First-principles data

GGA-PBEsol predicts that the neutral O vacancy (V_{O}) in cubic magnesium lanthanum oxide MgLa3O [Pm-3m, cubic] (supercell of 40 atoms) has a density of states within about 0.4 eV of the Fermi energy of 0.958 states/eV per atom.